DFT results

When Sc2GaN3 [Imm2, orthorhombic] is calculated with r²SCAN, the m_h* (harmonic average over directions) is 2.687 mₑ.
We ran N12 on a sheet of V2O5 [P21/c] (1 layer) (remark: doubtful) and found that its m_h* (harmonic average over directions) is 6.250 mₑ.
When HfZrSe4 [Pc] is calculated with LAK, the m_h* (harmonic average over directions) is 0.332 mₑ.
When ordered MgSe0.2Te0.8 [I-4m2, tetragonal] is calculated with GGA-PBEsol, the m_h* (harmonic average over directions) is 0.452 mₑ.
We ran WC on Sc2SiGeO7 [Imma, orthorhombic] and found that its m_h* (harmonic average over directions) is 1.660 mₑ.
When La4H8Br3Cl [Pm, monoclinic] is calculated with rev-vdW-DF2, the m_h* (harmonic average over directions) is 0.586 mₑ and the mixing enthalpy with respect to R-3m LaH2Br and R-3m LaH2Cl is 0.651 meV/atom.
When TiCl2 [R3m] is calculated with r2SCAN+rVV10 (remark: doubtful), the m_h* (harmonic average over directions) is 1.342 mₑ.
When ordered WS1.5Te0.5 [C2/m, monoclinic] is calculated with rVV10, the m_h* (harmonic average over directions) is 0.824 mₑ, the polycrystalline shear modulus in the Voigt-Reuss-Hill approximation is 34.04 GPa, the modulus of elasticity (Hill average) is 84.17 GPa and the Hill-averaged Poisson ratio is 0.236.
We ran GLLB-SC on CdGaAsS [R3m] and found that its m_h* (harmonic average over directions) is 0.141 mₑ.
We ran r²SCAN on Ga3PAsSb [Cmc2_1, orthorhombic] and found that its m_h* (harmonic average over directions) is 0.155 mₑ.
When a freestanding sheet of TeS2 [C2, monoclinic] (1 layer) is calculated with rev-vdW-DF2 (remark: doubtful: it relaxed to a cell whose proportions differ from the given one's by over 8%), the m_h* (harmonic average over directions) is 0.919 mₑ.
We ran HSE on CsKSr2Bi2 [P4mm] and found that its m_h* (harmonic average over directions) is 0.758 mₑ.
We ran GGA-PBEsol on ordered Cd0.6Zn0.4Se0.2Te0.4S0.4 [Pm, monoclinic] and found that its m_h* (harmonic average over directions) is 0.195 mₑ and its mixing enthalpy with respect to R3m Cd3Zn2SeTe4 and R3m Cd3Zn2SeS4 is 28.66 meV/atom.
We ran HSE on Cd4ZnBeTe6 [Cm, monoclinic] and found that its m_h* (harmonic average over directions) is 0.291 mₑ and its mixing enthalpy with respect to Cmc21 BeCd2Te3 and Cmc21 ZnCd2Te3 is 2.692 meV/atom.
We ran MS1 on Ga3TeSeS [Cm, monoclinic] and found that its m_h* (harmonic average over directions) is 0.467 mₑ.
We ran r2SCAN+SOC on LiZrRhPb [F-43m] and found that its m_h* (harmonic average over directions) is 0.896 mₑ.